{"compound": "Sr2TiMnO6", "space_group": "P4/mmm", "method": "HSE03", "remark": "not the ground state", "net moment [μB/atom]": 0.30}